First-principles data

With rev-vdW-DF2, we obtain for W(110) with adsorbed CCCHCO (remark: this method missed its lab check) a formation energy (against CH4(g), H2O(g) and H2(g)) of 3.06 eV.

Calculations on a C atom (in C3H9AlN; bonded to 3 H and N; one of 3 alike) of reacted AlH3(NMe3) (split into C3H9AlN (on Ir) and 3 × H (on Ir)) on adsorbate-free Ir(111) (adsorbate coverage of 0.98 per nm²) with r²SCAN ΔSCF on r²SCAN+rVV10 geometries (remark: not checked against measurements; other products may be lower) yield an initial-state part of the C 1s shift (relative to C bonded to 3 H and N in gaseous AlH3(NMe3), after adding the adsorbate-free surface's work function) of 2.72 eV.

Calculations on RuO4 adsorbed on a full inhibitor layer of butylamine (bound by BuNH2 → C4H11N*; 1.7 per nm²) on amorphous Si<sub>3</sub>N<sub>4</sub> with surface densities of 4.3 NH<sub>2</sub> and 4.3 NH per nm² (surface cell area 1.16 nm²) with transition-state theory on optB88-vdW//r²SCAN+rVV10 (remark: not checked against measurements; one patch of a glass that a learned potential made; the adsorbed precursor is ionized, so this holds only at about one per cell; the slab has a lower form; with estimated vibrations) yield a Arrhenius activation energy of molecular desorption (250 °C) of 1.23 eV, a log10 of the rate constant of molecular desorption in s⁻¹ (150 °C) of 0.8, a log10 of the rate constant of molecular desorption in s⁻¹ (250 °C) of 3.6 and a log10 of the rate constant of molecular desorption in s⁻¹ (350 °C) of 5.5.

Calculations on the band of the antisymmetric Mo-O stretch of O bonded to Mo and Ru (one mode per cell) at the reacting site after the step MoO2Cl2 → MoO2Cl* + Cl* on adsorbate-free Ru(0001) (1.0 nm² surface cell) with rev-vdW-DF2 (remark: not checked against measurements; the product may have lower forms) yield an infrared intensity (per cell, field normal to the surface) of 0.0 km/mol.

With optB88-vdW//rev-vdW-DF2, we obtain for the reaction Hf(N(CH3)2)2* + H* → Hf(N(CH3)2)* + HN(CH3)2* on Si-terminated HfSi(210) (axes b < c < a) (remark: this method puts whole depositions too far uphill) a reaction energy (each species adsorbed separately) of 0.67 eV.

With ωB97M-V without VV10//ωB97X-D3(BJ), we obtain for gaseous Mo(O)H (name: hydridooxomolybdenum) a dipole moment of 2.56 D.

With r²SCAN+rVV10, we obtain for the reaction GeCl4(g) → GeCl3* + Cl* (dissociative adsorption) at two top atoms that surface each other across a trough (bare Si and bare Si) on H/Si(110) surface, H-covered everywhere but the reaction site (1.25 nm² supercell) a length of the new Ge-Si bond in the product of 2.45 Å and a length of the new Cl-Si bond in the product of 2.08 Å.

With ωB97M-V//ωB97X-D3(BJ), we obtain for gaseous Si(nPr)Cl (name: chloro(propyl)silicon) a change in the cation's energy on relaxing from the neutral's geometry of -0.45 eV and a change in the anion's energy on relaxing from the neutral's geometry of -0.26 eV.

Calculations on O<sub>3</sub> adsorption on chlorinated monoclinic HfO<sub>2</sub>(-111) bearing 2.3 μ1-Cl and 6.9 μ2-Cl per nm² (0.76 intact molecules per nm²) with HSE06-D3//r²SCAN+rVV10 (remark: not checked against measurements; at best metastable, as a reacted form is lower in r2SCAN+rVV10) yield an adsorption energy (negative if bound) of -0.18 eV.

Calculations on Hg on Ga's site in β-Ga2O3 (C2/m) (on the Ga site with 6 O neighbours at a mean 2.00 Å, net spin 1 μB at charge 0 and 0 μB at charge -1) with r2SCAN (remark: this method missed its lab check) yield a transition level above valence band (0/-1) of 1.02 eV and a transition level below conduction band (0/-1) of 2.00 eV.

Calculations on a Ga atom (bonded to 4 O; to 5 O without the defect; 2.48 Å from the defect) at an O vacancy (charge 0; the missing O was bonded to 2 In and 2 Ga; nearest metals Ga at 1.7 Å, In at 1.8 Å, In at 2.4 Å, Ga at 2.5 Å and In at 3.3 Å) in low-density a-InGaZnO<sub>4</sub> (ρ = 5.53 g/cm³) with r2SCAN (remark: such values missed their lab check; a learned potential made the glass) yield a quadrupole coupling C_Q of ⁷¹Ga of 13.9 MHz and a field-gradient asymmetry η of 0.48.

Calculations on B on As's site in zinc-blende InAs (F-43m) (in the growth that favours it most, with chemical potentials relative to the elements of -0.12 eV for B and -0.72 eV for As) with r²SCAN+rVV10 with HSE06 band edges (remark: not checked against measurements) yield a formation energy with Fermi level at valence band top (charge 0) of 3.07 eV, a formation energy with Fermi level at valence band top (charge -1) of 3.17 eV, a formation energy with Fermi level at valence band top (charge -2) of 3.47 eV and a formation energy with Fermi level in mid gap of 2.96 eV.

Calculations on an In atom (bonded to 5 O at 2.11 to 2.24 Å) in a-InZnO (In:Zn = 1:1) (defect-free, melt-quenched sample 4) with r2SCAN (remark: such values missed their lab check, which had only other elements; a learned potential made the glass) yield a quadrupole coupling C_Q of ¹¹⁵In of 178 MHz and a field-gradient asymmetry η of 0.51.

Calculations on the reaction SiI3CH2CHCH2* → SiI2CH2CHCH2* + I* on Si-terminated IrSi(011) (axes b < a < c) with optB88-vdW//rev-vdW-DF2 (remark: not checked against measurements) yield a reaction energy (each species adsorbed separately) of -1.88 eV.

Calculations on the reaction Ru(acac)2(CO)2 → Ru(acac)2(CO)* + CO* (with further changes of bonds; Ru(acac)2(CO)2 = bis(acetylacetonato)dicarbonylruthenium) on bare C54-phase TiSi<sub>2</sub>(001) (surface cell area 1.57 nm²) with RPBE//r²SCAN+rVV10 (remark: not checked against measurements; other bonds change too; the slab has a lower form) yield a reaction energy (from the separated reactants to the adsorbed products) of 0.01 eV.

With transition-state theory on rev-vdW-DF2//r²SCAN+rVV10, we obtain for the reaction O-H* + O-MoOCl3* → (O)2MoOCl2* + HCl (later ligand exchange; following O-H* + MoOCl4 → O-MoOCl3* + HCl; the grafted Mo is bonded to one O and one OH of the surface) on a-SiO<sub>2</sub> surface, OH coverage 4.1 nm⁻² (1.45 nm² supercell) (remark: r2SCAN+rVV10 missed its lab check on barriers; one patch of a glass that a learned potential made) a log10 of the rate constant of crossing the barrier in s⁻¹ (100 °C) of -0.1, a log10 of the rate constant of crossing the barrier in s⁻¹ (200 °C) of 2.5, a log10 of the rate constant of crossing the barrier in s⁻¹ (300 °C) of 4.3 and a log10 of the rate constant of crossing the barrier in s⁻¹ (400 °C) of 5.5.

Calculations on CH2C(OH)CHCO adsorbed on Rh(111) with RPBE//rev-vdW-DF2 (remark: the same calculation in rev-vdW-DF2 missed its lab check on binding energies) yield a harmonic free energy of adsorption at 10 Pa (200 °C) of 0.20 eV, a harmonic free energy of adsorption at 10 Pa (300 °C) of 0.52 eV and a harmonic free energy of adsorption at 10 Pa (400 °C) of 0.83 eV.

Calculations on HfN (Fm-3m, No. 225) ((001)[110] shear loading, all other σ<sub>ij</sub> = 0) with r2SCAN yield a stiffness of the softest long-wavelength acoustic wave (at 24.5% shear strain) of 38.6 GPa.

Calculations on a surface Al atom (bonded to 3 N, and to S of the adsorbate; level with the adsorbate-free surface's top heavy atom; Al-N 1.85 to 1.91 Å, Al-adsorbate S 2.39 Å) beside reacted EtSH (split into C2H5S (on Al) and H (on N)) on bare AlN(10-10) surface (adsorbate coverage of 1.08 per nm²) with HSE06 ΔSCF on r²SCAN+rVV10 geometries (remark: its lab check passed, but had no case like this; other products may be lower) yield a core-level Al 2p3/2 binding-energy shift (relative to the substrate's own line) of 0.96 eV.

Calculations on Ga(O<sub>2</sub>CH) → Ga + O<sub>2</sub>CH (gas phase) with ωB97M-V//ωB97X-D3(BJ) (remark: not checked against measurements) yield a bond dissociation energy at 0 K of 4.81 eV.

With r²SCAN+rVV10, we obtain for TiN(100) from a bare start, with 5.6 N per nm² substituted, each by 3 F (0.71 nm² supercell) (remark: a rebuilt layer, which a real surface needn't reach) a work function of 5.75 eV and a change in work function from the unmodified surface of 2.95 eV.

Calculations on Cl substituting for S beside an empty S site in the other S sublayer of an unsupported 2H-MoS<sub>2</sub> monolayer with HSE06 (remark: a lower bound, as the guest's own compounds aren't counted; not checked against measurements) yield a formation energy when neutral (Mo-rich, with Cl from Cl2 gas) of 0.64 eV and a formation energy when neutral (S-rich, with Cl from Cl2 gas) of 3.57 eV.

Calculations on a metal with a share of the trapped electrons at interstitial H (charge -1; with two electrons trapped on metals) in amorphous In-Ga-Zn-O (In:Ga:Zn = 2:1:2) with HSE06 ΔSCF on r²SCAN geometries (remark: not checked against measurements; a learned potential made the glass; some sites may ionize in a larger cell; most sites include a lasting rearrangement of the glass; most sites are probably less stable than at charge +1) yield a scatter (1σ) of the core-level Zn 2p binding-energy shift (over 9 sites where that is Zn) of 0.44 eV.

Calculations on P21/c ZrO<sub>2</sub> with 6.25% of the cations replaced by Lu and 6.25% by Ta (fully relaxed Zr<sub>28</sub>Lu<sub>2</sub>Ta<sub>2</sub>O<sub>64</sub> supercell, one special quasi-random structure) with LDA (remark: not checked against measurements) yield a mean optical permittivity of 5.31.